We ran GGA-PBEsol on I₂O₅ (iodic anhydride) (P2₁/c) ((010) plane strained biaxially by -3%) and found that its mean electron mass is 0.81 m_e.

When Ge2As2Te5 (P-3m1) (+2.4% biaxial strain in the (0001) plane, other dimensions held) is calculated with rVV10 (remark: doubtful: the gap is so narrow that the bands may be inverted), the mean electron mass is 0.07 m_e.